Calculated properties

According to rev-vdW-DF2, Rh(Me-amd)(CO) adsorbed on Rh(111) (Me-amd: N,N'-dimethylacetamidinate) has a shortest Rh(adsorbate)–Rh(surface) bond length of 2.46 Å, a d_min(N–Rh), adsorbate N to surface Rh of 2.06 Å, a d_min(C–Rh), adsorbate C to surface Rh of 1.98 Å, a largest C-N bond length inside the adsorbate of 1.49 Å, an internal C-C bond length of the adsorbate of 1.51 Å and a Rh–N bond length in the adsorbate of 2.16 Å.